First-principles data

trigonal zirconium titanium nitride Zr2TiN3 (space group P-3m1, trigonal) / DFT (PBE) / density of states within about 0.2 eV of the Fermi level 0.336 states/eV per atom
CrB-type calcium monosilicide / PBE+rVV10L (remark: doubtful) / mean Fermi velocity 3.484 10⁵ m/s
tetragonal zirconium tantalum carbide ZrTaC2 (space group P4/mmm, tetragonal) / DFT (PBEsol) / energy of formation -0.81 eV per atom
MoRu (space group Pm-3m) / MACE-MPA-0 (machine-learned potential) / volume 15.0 Å³ per atom
tetragonal tantalum tetratelluride (space group P4/mcc, tetragonal), (110) facet, film thickness 13.8 Å / r2SCAN meta-GGA (remark: doubtful: it includes the strain energy of another functional's geometry) / surface energy 0.19 J/m²
ordered Hf0.5Zr0.5S1.5Se0.5, substitutional P on the S site (site 1 of 3) in a sheet, 5.56% P doping / DFT-LDA / height between the outermost atoms 3.155 Å / mean distance from the doped site to its 3 nearest neighbours 2.514 Å / change in area per atom -0.829 %
monoclinic ordered CuIn0.5Al0.5O2 (space group C2/m, monoclinic), (010) facet, film thickness 4.6 Å / MACE-MPA-0+D3(BJ) (machine-learned potential) / surface energy 1.24 J/m²
orthorhombic platinum nickel germanide PtNiGe (space group Pmmn, orthorhombic) / r2SCAN meta-GGA / density of states within about 0.2 eV of the Fermi level 0.473 states/eV per atom
trigonal ordered MoSe0.5Te1.5 (space group P3m1, trigonal), neutral Te monovacancy (site 3 of 3), vs. pure elements, 24 atoms/cell / rVV10 / defect formation energy 2.60 eV
ZrNbZn2 (space group Amm2), (010) surface, 9.5 Å film / MACE-MPA-0 (machine-learned potential) / surface energy 1.50 J/m²
δ′-dititanium nitride, (001) facet, film thickness 11.0 Å / DFT (PBEsol) / work function 3.60 eV
monoclinic ordered Zn3Al0.5Ga1.5O6 (space group Pm, monoclinic) / SevenNet-l3i5 (machine-learned potential) / bulk modulus 159 GPa
BaSrTiSnO6 (space group F-43m) / DFT (PBE) (remark: doubtful: it includes the strain energy of another functional's geometry) / energy of mixing from Ba2TiSnO6 and Sr2TiSnO6 in the Fm-3m structure 4.558 meV/atom
orthorhombic hafnium phosphide Hf3P2 (space group Pnma, orthorhombic), neutral O in an interstitial position, 40-atom cell, Hf-rich growth conditions / MACE-MPA-0 (machine-learned potential) / defect formation energy -4.44 eV
niobium monohydride, (001)-oriented film, t ≈ 8 Å, outermost H atoms replaced with Br / revPBE / density of states within about 0.2 eV of the Fermi level 1.102 states/eV per atom
NaCl-type rubidium bromide, (110) facet, film thickness 7.3 Å / DFT (PBEsol) / ionization potential 5.33 eV
monoclinic ordered Sc0.5Al0.25In0.25N (space group Cm, monoclinic) / DFT (PBEsol) / energy of formation -1.22 eV per atom
GeSi3O8 (space group C2), N substituting for O (site 2 of 4), 6.25% N / DFT (PBE) / net spin moment of the cell 1 μB / largest spin moment on one atom 0.564 μB
hexagonal barium silver arsenide BaAgAs (space group P63/mmc, hexagonal) / HSE06+D3(BJ) / calculated band gap 0.65 eV
orthorhombic tantalum molybdenum nitride TaMoN2 (space group Imm2, orthorhombic), (100) facet, film thickness 5.8 Å / DFT (PBEsol) / work function 3.86 eV
PdSn4 (space group Ccce), (001) surface, 9.8 Å film / revPBE / work function 3.95 eV
vacancy-ordered double perovskite cesium hexachlorostannate, (111) facet, film thickness 18.6 Å / revTPSS / ionization potential 6.87 eV
Mg5Al2Zn (space group Amm2) / DFT (PBEsol) / calculated band gap 0.00 eV
Ta3AlC2 MAX phase, substitutional Zn on the Al site, 12.5% Zn doping / DFT (PBE) / density of states within about 0.4 eV of the Fermi level 0.220 states/eV per atom